{"compound": "Ca2 La1 Nb1 O6", "space_group": "#25", "method": "MACE-MPA-0 (machine-learned potential)", "average volume per atom [Å^3/atom]": 18}
{"compound": "Ag2 Cu1 Sn1", "space_group": "#156", "method": "LDA", "average volume per atom [Å^3/atom]": 17}